Simulation summary

When Mg2SnSiN4 (space group Pm) is calculated with PET-OMAD-S+D3(BJ) (machine-learned potential), the volume is 12.1 Å³ per atom. We ran DFT-PBEsol on AlInN2 (space group Cm) and found that its volume is 12.7 Å³ per atom.